otherwise H-covered 4H-SiC(000-1) with bilayer steps, band of the C-H stretch of CH bonded to three Si (one mode per cell) at the reacting site after the step SiH4(g) → SiH3* + H* (at an atom of a step's edge and the lower terrace's nearest (bare Si and bare C); with very narrow terraces), simulation cell of 2.6 nm² by DFT (PBEsol) (remark: the product may have lower forms) → harmonic normal-mode frequency 2929 cm-1
low-density a-InGaZnO4 model with ρ = 4.75 g·cm⁻³, In atom (bonded to 5 O; 3.59 Å from the defect) at an O vacancy holding one H (charge +1; as H on metal; the missing O was bonded to 2 In and 1 Zn; nearest metals In at 1.7 Å, In at 2.4 Å, Ga at 3.1 Å, Zn at 3.3 Å and In at 3.6 Å) by LAK on r2SCAN geometries (remark: such values missed their lab check, which had only other elements; a learned potential made the glass) → ¹¹⁵In nuclear quadrupole coupling constant (C_Q) 342 MHz
gallium nitride (GaN), nitrogen–nitrogen complex (N_i–N_i), charge +1, spin 1/2, about C1 symmetry, nucleus: Ga with 4 N at 1.91 to 1.96 Å, 2.45 Å from the atom with the most spin by PBEsol on HSE06 geometries → e²qQ/h for ⁶⁹Ga 20.7 MHz, N↑ − N↓ in the atom's Voronoi cell 0.011 electrons
V_O with added F near the a-HfO2/a-SiO2 interface, 1.2 Å from interface 1 on the amorphous HfO2 side by HISS (remark: one site in one model; includes a wider rearrangement of the stack; not checked against measurements) → binding energy of F relative to a free F atom (positive if bound), charge state +1 before and after binding 7.05 eV, binding energy E_b referenced to an isolated F atom, positive for a bound state, for the Fermi level at the conduction band minimum of amorphous HfO2 4.99 eV
GeSi3 (space group P-4m2), copper dopant on a germanium site, atomically ordered alloy by DD-RSH-CAM (remark: less sure for a partly filled d or f shell; a charge may not be stable; this method missed its lab check) → ε(−/2−) − E_v 0.84 eV, E_c − ε(−/2−) 0.05 eV
asymmetric 44.4° grain boundary (1 -11 5)/(-1 -1 1) (Σ21) in fcc Ir by RPBE (remark: not checked against measurements) → grain boundary energy per unit area 1.61 J/m^2
AlH3/NiAl(110) with mixed Al/Ni termination by detailed balance with unit sticking on r2SCAN+rVV10//rev-vdW-DF2 (remark: the same calculation in rev-vdW-DF2 missed its lab check on binding energies) → log₁₀ of the desorption rate coefficient in s⁻¹ at 200 °C -9.5, log₁₀ of the desorption rate coefficient in s⁻¹ at 300 °C -5.0, log₁₀ of the desorption rate coefficient in s⁻¹ at 400 °C -1.9
gaseous HfCl3(StBu), name: (tert-butanethiolato)trichlorohafnium by B2GP-PLYP-D3(BJ)//ωB97X-D3(BJ) (remark: not checked against measurements) → VIE 9.32 eV, adiabatic ionisation potential (AIP) 8.91 eV, electron affinity at the fixed neutral geometry 0.64 eV, EA (adiabatic) 0.96 eV, vertical detachment energy of the anion 1.55 eV
*SiHOH → *SiOH + *H over Ru(10-11) by optB88-vdW//rev-vdW-DF2 (remark: not checked against measurements) → ΔE_rxn (species adsorbed separately) -0.82 eV
Si3H8(a) → SiH3SiH2SiH2(a) + H(a) on the Si-terminated (112) face of the tetragonal polymorph of WSi2 by rev-vdW-DF2 → transition-state Si–H bond length for the bond being broken 1.63 angstrom, rigid-slab imaginary frequency at the first-order saddle point, given as a positive number 188 cm-1, q_Bader(ads) at the TS -0.24 e, ΔE_ZPE‡ for the forward reaction -0.08 eV
thermal Mo ALD on Mo(110) (MoF6/purge/AlH3(N(CH3)3)/purge), doses: 10 Pa for 2 s then 100 Pa for 10 s, with 5 s purges by a mean-field microkinetic model on optB88-vdW//rev-vdW-DF2 (worse than guessing on published processes) (remark: this model missed its lab check; some by-products' volatility is assumed; saturation is unsure, as dense layers rebuild the surface; no growth of Mo, with solid AlN favoured; that may be false, as this functional puts deposition too far uphill; the co-reactant alone keeps depositing its own metal) → net Mo GPC at 200 °C 0.00 atoms/nm²
ion-pair production in the gas phase (e + IrBr(CO) → CO⁺ + IrBr⁻ + e) by PBE0-D3(BJ)//ωB97X-D3(BJ) (remark: not checked against measurements; a ground state's spin is unsure) → thermodynamic threshold energy at 0 K 14.84 eV